Simulation summary

Formula	Symmetry	Theory	Energy of formation [eV per atom]
tetragonal AgAlNi2Te4	#121	MACE-MPA-0 (machine-learned potential)	-0.18